{"formula": "gaseous Co(CO)(NO)(NMe3)⁺", "case": "doublet, cation of: carbonyl(nitrosyl)(trimethylamine)cobalt", "xc": "ωB97X-D3(BJ)", "Hirshfeld spin population on coordinated NO": -0.92, "Hirshfeld spin population on the trimethylamine ligand": 0.05}